CdSb2 [P43212] was studied in DFT-HSE06, where its second-order elastic constant C13 equals 26.55 GPa, its second-order elastic constant C33 equals 58.96 GPa, its second-order elastic constant C44 equals 18.17 GPa, its VRH Poisson's ratio equals 0.294, its longitudinal acoustic velocity (polycrystalline average) equals 3.338 km/s and its S-wave velocity of the polycrystalline material equals 1.803 km/s.
Within WC, Na3AuTe2 [R-3c] is found to have a second-order elastic constant C13 of 12.56 GPa, a second-order elastic constant C33 of 53.46 GPa, a second-order elastic constant C44 of 8.33 GPa, a VRH Poisson's ratio of 0.328, a longitudinal acoustic velocity (polycrystalline average) of 2.644 km/s and a S-wave velocity of the polycrystalline material of 1.339 km/s.
Within WC, tetragonal Mg2CdZnTe4 [P-4m2, no. 115] is found to have a second-order elastic constant C13 of 34.39 GPa, a second-order elastic constant C33 of 50.80 GPa, a second-order elastic constant C44 of 15.67 GPa, a VRH Poisson's ratio of 0.360, a longitudinal acoustic velocity (polycrystalline average) of 3.491 km/s and a S-wave velocity of the polycrystalline material of 1.635 km/s.
trigonal Hf3S4Se2 [P3m1, no. 156] was studied in HSE06+D3(BJ), where its second-order elastic constant C13 equals 11.34 GPa, its second-order elastic constant C33 equals 55.92 GPa, its second-order elastic constant C44 equals 16.28 GPa and its VRH Poisson's ratio equals 0.208.
Ru2GeAl [P4/mmm] was studied in DFT-HSE06, where its second-order elastic constant C13 equals 132.1 GPa, its second-order elastic constant C33 equals 444.2 GPa, its second-order elastic constant C44 equals 87.34 GPa, its VRH Poisson's ratio equals 0.291, its longitudinal acoustic velocity (polycrystalline average) equals 6.462 km/s and its S-wave velocity of the polycrystalline material equals 3.505 km/s.
Within DFT-PBEsol, BaMgOPo [P63mc] is found to have a second-order elastic constant C13 of 25.10 GPa, a second-order elastic constant C33 of 61.01 GPa, a second-order elastic constant C44 of 22.50 GPa, a VRH Poisson's ratio of 0.294, a longitudinal acoustic velocity (polycrystalline average) of 3.405 km/s and a S-wave velocity of the polycrystalline material of 1.840 km/s.
Within DFT-PBEsol, tetragonal CsMg4P3 [P4/mmm, no. 123] is found to have a second-order elastic constant C13 of 11.39 GPa, a second-order elastic constant C33 of 44.98 GPa, a second-order elastic constant C44 of 11.57 GPa, a VRH Poisson's ratio of 0.225, a longitudinal acoustic velocity (polycrystalline average) of 4.699 km/s and a S-wave velocity of the polycrystalline material of 2.799 km/s.
Within DFT-PBEsol, trigonal KTlO2 [P-3m1, no. 164] is found to have a second-order elastic constant C13 of 27.96 GPa, a second-order elastic constant C33 of 172.5 GPa, a second-order elastic constant C44 of 16.85 GPa, a VRH Poisson's ratio of 0.330, a longitudinal acoustic velocity (polycrystalline average) of 4.041 km/s and a S-wave velocity of the polycrystalline material of 2.034 km/s.
trigonal Cd2Zn2S3Se [P3m1, no. 156] was studied in DFT-PBEsol, where its second-order elastic constant C13 equals 44.77 GPa, its second-order elastic constant C33 equals 124.0 GPa, its second-order elastic constant C44 equals 16.48 GPa, its VRH Poisson's ratio equals 0.351, its longitudinal acoustic velocity (polycrystalline average) equals 4.343 km/s and its S-wave velocity of the polycrystalline material equals 2.080 km/s.
Within DFT-PBEsol, tetragonal ZrCuAg [I4mm, no. 107] is found to have a second-order elastic constant C13 of 117.6 GPa, a second-order elastic constant C33 of 188.5 GPa, a second-order elastic constant C44 of 58.29 GPa, an unscreened plasma energy averaged over polarisation directions of 2.713 eV, an intraband plasma energy for polarisation parallel to the basal plane of 3.068 eV and an unscreened plasma frequency along c of 1.803 eV.
Within DFT-PBEsol, rhombohedral CsAsS2 [R-3m, no. 166] is found to have a second-order elastic constant C13 of 30.19 GPa, a second-order elastic constant C33 of 102.9 GPa, a second-order elastic constant C44 of 30.75 GPa, a VRH Poisson's ratio of 0.242, a longitudinal acoustic velocity (polycrystalline average) of 4.411 km/s and a S-wave velocity of the polycrystalline material of 2.575 km/s.
rhombohedral Ca2LaTaO6 [R-3, no. 148] was studied in DFT-PBEsol, where its second-order elastic constant C13 equals 74.48 GPa, its second-order elastic constant C33 equals 193.1 GPa, its second-order elastic constant C44 equals 58.62 GPa, its VRH Poisson's ratio equals 0.295, its longitudinal acoustic velocity (polycrystalline average) equals 6.120 km/s and its S-wave velocity of the polycrystalline material equals 3.301 km/s.
Within DFT-r2SCAN, tetragonal CaAgAsO4 [I-4, no. 82] is found to have a second-order elastic constant C13 of 48.11 GPa, a second-order elastic constant C33 of 44.44 GPa, a second-order elastic constant C44 of 4.82 GPa, a VRH Poisson's ratio of 0.445, a longitudinal acoustic velocity (polycrystalline average) of 3.870 km/s and a S-wave velocity of the polycrystalline material of 1.221 km/s.
tetragonal SrAg2S2 [I41/amd, no. 141] was studied in DFT-PBEsol, where its second-order elastic constant C13 equals 32.03 GPa, its second-order elastic constant C33 equals 125.1 GPa, its second-order elastic constant C44 equals 11.67 GPa, its VRH Poisson's ratio equals 0.327, its longitudinal acoustic velocity (polycrystalline average) equals 3.560 km/s and its S-wave velocity of the polycrystalline material equals 1.803 km/s.
tetragonal ZrHfZn [I4mm, no. 107] was studied in DFT (LDA), where its second-order elastic constant C13 equals 112.7 GPa, its second-order elastic constant C33 equals 134.9 GPa, its second-order elastic constant C44 equals 81.17 GPa, its VRH Poisson's ratio equals 0.347, its longitudinal acoustic velocity (polycrystalline average) equals 4.203 km/s and its S-wave velocity of the polycrystalline material equals 2.033 km/s.
Cs2Ba2AsSb [P4mm] was studied in DFT-PBEsol, where its second-order elastic constant C13 equals 10.88 GPa, its second-order elastic constant C33 equals 25.87 GPa, its second-order elastic constant C44 equals 2.63 GPa, its VRH Poisson's ratio equals 0.332, its longitudinal acoustic velocity (polycrystalline average) equals 2.172 km/s and its S-wave velocity of the polycrystalline material equals 1.088 km/s.
Within DFT-PBEsol, tetragonal PdNiCuSn [I-4m2, no. 119] is found to have a second-order elastic constant C13 of 155.1 GPa, a second-order elastic constant C33 of 214.3 GPa, a second-order elastic constant C44 of 69.59 GPa, an unscreened plasma energy averaged over polarisation directions of 6.539 eV, an intraband plasma energy for polarisation parallel to the basal plane of 5.722 eV and an unscreened plasma frequency along c of 7.925 eV.
ZrZnIn2 [P4/mmm] was studied in DFT-HSE06, where its second-order elastic constant C13 equals 56.48 GPa, its second-order elastic constant C33 equals 170.8 GPa, its second-order elastic constant C44 equals 56.67 GPa, its VRH Poisson's ratio equals 0.243, its longitudinal acoustic velocity (polycrystalline average) equals 4.588 km/s and its S-wave velocity of the polycrystalline material equals 2.672 km/s.
rhombohedral CdSiBr6 [R-3, no. 148] was studied in DFT-PBEsol, where its second-order elastic constant C13 equals 20.46 GPa, its second-order elastic constant C33 equals 63.50 GPa, its second-order elastic constant C44 equals 15.43 GPa, its VRH Poisson's ratio equals 0.278, its longitudinal acoustic velocity (polycrystalline average) equals 3.072 km/s and its S-wave velocity of the polycrystalline material equals 1.704 km/s.
trigonal V2PtS2Se4 [P3m1, no. 156] was studied in rVV10, where its second-order elastic constant C13 equals 29.65 GPa, its second-order elastic constant C33 equals 40.33 GPa, its second-order elastic constant C44 equals 17.11 GPa, its largest atomic spin magnetic moment equals 1.229 μB and its VRH Poisson's ratio equals 0.301.
tetragonal RuPt2Cd [P4/mmm, no. 123] was studied in DFT-PBEsol, where its second-order elastic constant C13 equals 169.6 GPa, its second-order elastic constant C33 equals 310.3 GPa, its second-order elastic constant C44 equals 73.12 GPa, its unscreened plasma energy averaged over polarisation directions equals 5.118 eV, its intraband plasma energy for polarisation parallel to the basal plane equals 5.847 eV and its unscreened plasma frequency along c equals 3.196 eV.
Within DFT-PBEsol, trigonal HfTiSn2C4 [P3m1, no. 156] is found to have a second-order elastic constant C13 of 84.37 GPa, a second-order elastic constant C33 of 261.4 GPa, a second-order elastic constant C44 of 36.50 GPa, a VRH Poisson's ratio of 0.329, a longitudinal acoustic velocity (polycrystalline average) of 5.638 km/s and a S-wave velocity of the polycrystalline material of 2.849 km/s.
rhombohedral PbBi2TiO6 [R3, no. 146] was studied in DFT-PBEsol, where its second-order elastic constant C13 equals 61.19 GPa, its second-order elastic constant C33 equals 69.09 GPa, its second-order elastic constant C44 equals 21.38 GPa, its VRH Poisson's ratio equals 0.414, its longitudinal acoustic velocity (polycrystalline average) equals 3.486 km/s and its S-wave velocity of the polycrystalline material equals 1.337 km/s.
tetragonal HfZr2Pd [P4/mmm, no. 123] was studied in DFT-PBEsol, where its second-order elastic constant C13 equals 111.7 GPa, its second-order elastic constant C33 equals 139.8 GPa, its second-order elastic constant C44 equals 76.81 GPa, its unscreened plasma energy averaged over polarisation directions equals 4.218 eV, its intraband plasma energy for polarisation parallel to the basal plane equals 4.388 eV and its directionally averaged resistivity–mean free path product equals 11.82 10⁻¹⁶ Ω m².
rhombohedral SrB2HfO6 [R-3c, no. 167] was studied in DFT-PBEsol, where its second-order elastic constant C13 equals 74.51 GPa, its second-order elastic constant C33 equals 120.7 GPa, its second-order elastic constant C44 equals 23.97 GPa, its VRH Poisson's ratio equals 0.332, its longitudinal acoustic velocity (polycrystalline average) equals 5.585 km/s and its S-wave velocity of the polycrystalline material equals 2.798 km/s.
trigonal InSnSb [P3m1, no. 156] was studied in DFT-HSE06, where its second-order elastic constant C13 equals 26.96 GPa, its second-order elastic constant C33 equals 54.66 GPa, its second-order elastic constant C44 equals 27.51 GPa, its VRH Poisson's ratio equals 0.238, its longitudinal acoustic velocity (polycrystalline average) equals 3.181 km/s and its S-wave velocity of the polycrystalline material equals 1.865 km/s.
Within DFT-PBEsol, tetragonal Pd2CuIn [P4/mmm, no. 123] is found to have a second-order elastic constant C13 of 136.9 GPa, a second-order elastic constant C33 of 216.6 GPa, a second-order elastic constant C44 of 87.79 GPa, a VRH Poisson's ratio of 0.322, a longitudinal acoustic velocity (polycrystalline average) of 4.797 km/s and a S-wave velocity of the polycrystalline material of 2.459 km/s.
Within DFT-PBEsol, rhombohedral NaLaSSe [R3m, no. 160] is found to have a second-order elastic constant C13 of 22.70 GPa, a second-order elastic constant C33 of 46.23 GPa, a second-order elastic constant C44 of 19.60 GPa, a VRH Poisson's ratio of 0.255, a longitudinal acoustic velocity (polycrystalline average) of 3.985 km/s and a S-wave velocity of the polycrystalline material of 2.285 km/s.
SrMgGa2 [R3m] was studied in DFT-PBEsol, where its second-order elastic constant C13 equals 25.79 GPa, its second-order elastic constant C33 equals 39.21 GPa, its second-order elastic constant C44 equals 26.58 GPa, its unscreened plasma energy averaged over polarisation directions equals 3.636 eV, its intraband plasma energy for polarisation parallel to the basal plane equals 3.275 eV and its directionally averaged resistivity–mean free path product equals 19.93 10⁻¹⁶ Ω m².
tetragonal TiIn3 [I4/mmm, no. 139] was studied in DFT-HSE06, where its second-order elastic constant C13 equals 44.68 GPa, its second-order elastic constant C33 equals 142.9 GPa, its second-order elastic constant C44 equals 43.01 GPa, its VRH Poisson's ratio equals 0.268, its longitudinal acoustic velocity (polycrystalline average) equals 4.320 km/s and its S-wave velocity of the polycrystalline material equals 2.433 km/s.
rhombohedral SrCu2Cd [R-3m, no. 166] was studied in DFT-PBEsol, where its second-order elastic constant C13 equals 18.79 GPa, its second-order elastic constant C33 equals 63.25 GPa, its second-order elastic constant C44 equals 13.89 GPa, its unscreened plasma energy averaged over polarisation directions equals 5.894 eV, its intraband plasma energy for polarisation parallel to the basal plane equals 6.690 eV and its unscreened plasma frequency along c equals 3.836 eV.
Ba4SbBiO [I4mm] was studied in DFT-PBEsol, where its second-order elastic constant C13 equals 19.82 GPa, its second-order elastic constant C33 equals 54.52 GPa, its second-order elastic constant C44 equals 15.83 GPa, its VRH Poisson's ratio equals 0.263, its longitudinal acoustic velocity (polycrystalline average) equals 3.170 km/s and its S-wave velocity of the polycrystalline material equals 1.797 km/s.